Calculated properties

Calculations on CCrNZr in #160 with LDA (remark: not the ground state; doubtful: it includes the strain energy of another functional's geometry) yield a formation enthalpy of -0.91 eV per atom.
Calculations on the (101) facet of Ir3Si (iridium silicide) in #140 (10.9-Å-thick slab) with HSE06 yield an average DOS within approximately ±0.2 eV of the Fermi level of 0.439 states/eV per atom.
With PBEsol, we obtain for the (010) facet of V3B4 (vanadium boride) in #71 (6.0-Å-thick slab) a net spin moment of 0.16 μB/atom.
Calculations on Ti2WGe2 in P4/mbm with BEEF-vdW (remark: doubtful: it includes the strain energy of another functional's geometry) yield a formation enthalpy of -0.43 eV per atom.
With LDA, we obtain for Hf_Ti in corundum-type O3Ti2 in #167 (1/16 substitution) an average DOS within approximately ±0.4 eV of the Fermi level of 0.587 states/eV per atom.
With HSE06, we obtain for Hg substituting for Al (site 3 of 3) in FeCo6Al5 in C2/m (1 in 15) (remark: doubtful: it includes the strain energy of another functional's geometry) a substitution energy of 2.50 eV.
Calculations on SrCa3Se4 (strontium calcium selenide) in #221 with PBEsol yield a maximum phonon frequency at Γ (simulation cell) of 187.9 1/cm and a mixing enthalpy with respect to Fm-3m SrSe and Fm-3m CaSe of 20.62 meV atom⁻¹.
Calculations on Ge_Sn (6-fold site) in PdNiAu2Sn4 intermetallic in #10 (1/16 substitution) with HSE06 yield an average DOS within approximately ±0.4 eV of the Fermi level of 0.302 states/eV per atom.
Calculations on Nb3C in Pmmn with SCAN yield an average DOS within approximately ±0.4 eV of the Fermi level of 0.521 states/eV per atom.
With r2SCAN, we obtain for neutral V_As (next to 3 Al and 1 In) in AlAsInSb in #160 (supercell size: 32 atoms) (remark: doubtful) a cell spin magnetic moment of 0.106 Bohr magnetons and a largest local magnetic moment (spin contribution) of 0.006 Bohr magnetons.
Calculations on a neutral O vacancy (site 3 of 3) in BaCaHf2O6 in Imm2 (30-atom cell) with HSE06 yield a displacement d_max of the most displaced host atom of 0.235 Å.
Calculations on neutral V_S in CLiNS in #62 (pure-element reservoirs, 32-atom supercell) with HSE06 (remark: doubtful: it includes the strain energy of another functional's geometry) yield a formation enthalpy of 1.16 eV.
With HSEsol, we obtain for the (010) facet of Co2PtNi3 intermetallic in #38 (5.1-Å-thick slab) a theoretical band gap of 0.00 eV.
Calculations on La3Pt3Ge (lanthanum platinum germanide) in #2 with HSE06 yield an average DOS within approximately ±0.4 eV of the Fermi level of 0.604 states/eV per atom.
Calculations on ClF6K in #148 with PET-MAD-S 1.6+D3(BJ) (machine-learned potential) yield a VRH shear modulus G of 14.79 GPa, a Young's modulus E in the Hill approximation of 36.45 GPa, an elastic modulus C11 of 44.22 GPa, an elastic modulus C12 of 12.95 GPa, an elastic modulus C13 of 8.38 GPa and an elastic modulus C33 of 57.12 GPa.
Calculations on Ga2In3Rh8Ti2Zn in #139 with r2SCAN yield a ρ of 10.23 g/cm^3, an average nearest-neighbor distance ⟨d_NN⟩ of 2.647 Å, a unit cell dimension a of 6.103 Å, a unit-cell edge length c of 12.79 Å, an average nearest-neighbor distance around Zn (CN = 8) of 2.616 Å and an average nearest-neighbor distance around In (CN = 8) of 2.710 Å.